Calculated properties

LDA predicts that PtMoSe$_{4}$ in C2/m, #12 has a density of states within about 0.2 eV of the Fermi level of 0.579 states/eV per atom.
PET-OMat-S (machine-learned potential) predicts that TiMnPtAl in F$\bar{4}$3m, #216 has a volume of 14 Å³ per atom.